Simulation summary

r2SCAN gives orthorhombic AlCdTlF6 in Imma, #74 a mean Bader atomic volume of thallium of 31.0 Å^3, a mean Bader atomic volume of cadmium of 14.2 Å^3, a mean Bader atomic volume of aluminum of 3.0 Å^3 and a mean Bader atomic volume of fluorine of 14.1 Å^3. r²SCAN+rVV10 predicts that Rb5KI6 in C2/m has an electron effective mass of 0.34 m₀. r2SCAN gives tetragonal ZnCu3Pt4 in I4/mmm, #139 a free-carrier plasma energy without interband screening of 5.75 eV, a lowest of the three principal unscreened plasma energies of 5.49 eV, a plasmonic figure of merit −ε′/ε″ at 633 nm of 0.65, a fraction of incident sunlight absorbed by an opaque specimen of 32 %, a T_lum (film thickness 10 nm) of 30 % and a bandwidth of hyperbolic dispersion of 0.00 eV. r2SCAN gives Y3VB7 in Cmcm a ρλ along the worst axis of 46.3 ×10⁻¹⁶ Ω m² and a spin polarization P of the electric current of 5 %. r2SCAN gives orthorhombic Sn5Ag in Cmmm, #65 a principal EFG component V_zz at the Ag site of -1.35 ×10²¹ V/m² and an Ag quadrupolar asymmetry parameter η_Q of 0.19. r²SCAN+U predicts that tetragonal CoPbF4 in I41/a, #88 has an average volume per atom of 14.9 Å³ per atom. r²SCAN+U+rVV10 shifted to the HSE06 gap gives Cd2CoBr6 in P-31m a photon energy at which the direct absorption coefficient reaches 1 μm⁻¹ of 3.82 eV, a theoretical absorption threshold measured from the band-gap energy of 0.22 eV, a photon energy at which the direct absorption coefficient reaches 10 μm⁻¹ of 4.83 eV, a 589 nm absorption coefficient due to k-conserving transitions of 0.00 per μm and an ideal solar cell efficiency for a 0.5 μm thick absorber with direct absorption only of 0.3 %. r2SCAN predicts that monoclinic Mo4Nb in C2/m, #12 has an interband imaginary permittivity ε″ at 0.5 eV of 33, an interband imaginary permittivity ε″ at 0.75 eV of 24, an interband imaginary permittivity ε″ at 1 eV of 32, an interband imaginary permittivity ε″ at 1.25 eV of 35, an interband imaginary permittivity ε″ at 1.5 eV of 34 and an interband imaginary permittivity ε″ at 2 eV of 28. r²SCAN+rVV10 gives monoclinic Sc2CeRb3S6 in C2/m, #12 an electron effective mass along the b axis of 0.74 m₀, an electron effective mass at 12° from the normal to the bc plane of 0.78 m₀ and an electron effective mass along a direction 12° from [001] of 0.96 m₀. r2SCAN predicts that monoclinic URh2Li2S6 in C2/m, #12 has a ΔE_hull of 15 meV/atom, a cohesive energy per atom of 4.58 eV atom⁻¹, a mass density of 5.32 g/cc and a ΔH_f (incl. SOC) of -1.198 eV atom⁻¹. r²SCAN+U gives monoclinic Co5Ca6O15 in C2, #5 a Curie–Weiss temperature of -19 K. r2SCAN predicts that hexagonal ZrSc3 in P-6m2, #187 has a shortest Sc–Zr distance of 3.18 angstrom and a shortest Sc–Sc distance of 3.28 angstrom. r²SCAN+U predicts that cubic VInF3 in Pm-3m, #221 has a shortest V–F distance of 2.09 angstrom and a shortest In–F distance of 2.96 angstrom. r2SCAN predicts that cubic IrRhFeSc in F-43m, #216 has a shortest Fe–Rh distance of 2.69 angstrom and a shortest Sc–Ir distance of 2.69 angstrom. r²SCAN+U predicts that rhombohedral MgCoTiP3O12 in R3c, #161 has a shortest P–O distance of 1.51 angstrom, a shortest Ti–O distance of 1.87 angstrom, a shortest Co–O distance of 1.90 angstrom and a shortest Mg–O distance of 2.10 angstrom. r2SCAN predicts that tetragonal SnUO in P4/nmm, #129 has a magnetic moment of 0.92 μ_B/atom. r²SCAN+rVV10 gives C8H11FeO5 in P21/m a shortest H–O distance of 0.97 angstrom, a shortest H–C distance of 1.09 angstrom, a shortest C–O distance of 1.26 angstrom and a shortest Fe–O distance of 1.96 angstrom. r2SCAN predicts that tetragonal Al2GaCo3 in P4/mmm, #123 has an abs(C_Q) for Al of 0.965 MHz and an Al NQR frequency ν_NQR (highest line) of 0.267 MHz. r²SCAN+rVV10 gives C10H16BrN2O2S4Sb in P-1 a theoretical direct gap E_g^dir of 3.08 eV and a theoretical band gap with SOC of 3.05 eV. r²SCAN+rVV10 gives tetragonal PuSbTe in P4/nmm, #129 an E_F-referenced center of mass of the occupied Sb 5p partial DOS of -2.76 eV, an electron occupation of the 5s subshell per tellurium atom of 1.5, an E_F-referenced center of mass of the occupied Te 5s partial DOS of -11.05 eV, an electron occupation of the 5p subshell per tellurium atom of 4.2 and an E_F-referenced center of mass of the occupied Te 5p partial DOS of -2.69 eV. r2SCAN gives Ni16Sc6Si7 G-phase a G of 91.9 GPa, a Young's modulus (Y) of 235 GPa, a transverse contraction ratio of 0.28, a mass density of 6.38 g/cc, a bulk modulus of elasticity of 176 GPa and a universal anisotropy index A^U of 0.02. r2SCAN predicts that rhombohedral Zn2PdSr in R3m, #160 has a G of 20.9 GPa, a Young's modulus (Y) of 55.7 GPa, a transverse contraction ratio of 0.33, a mass density of 5.98 g/cc, a bulk modulus of elasticity of 52.1 GPa and a universal anisotropy index A^U of 1.5. r2SCAN gives trigonal ZnFeV in P3m1, #156 an absorption cross section per particle volume (C_abs/V) for a small sphere immersed in water, 400 to 700 nm of 12 μm²/μm³ and an absorption cross section per particle volume (C_abs/V) for a small sphere immersed in water, 700 to 1350 nm of 4.5 μm²/μm³. r2SCAN predicts that orthorhombic AuPt2Hf in Pmmn, #59 has a formation energy from the elements of -0.91 eV atom⁻¹.